First-principles data

According to DFT-r2SCAN, a (001) slab of monoclinic Rh4GeSbAs2 in Pm (remark: on the As side of (001), next to Rh) has a barrier to splitting gaseous H2 in r2SCAN of 0.18 eV, a barrier to splitting adsorbed H2 in r2SCAN of 0.29 eV, a transition-state energy for splitting H2 in r2SCAN of 0.18 eV and an energy of H2's fragments side by side in r2SCAN of 0.14 eV.

At the r2SCAN+rVV10 level, GaAl4N5 in R3m shows a bulk modulus of 210 GPa.

At the DFT-r2SCAN level, monoclinic Rb8CrMo7Sb8O48 in Cm shows a magnetic moment of 0.0 μB/atom.

According to r2SCAN+rVV10, tetragonal Bi2Nb5O4 in I4/mmm has a magnetic moment of 0.0 μB/atom.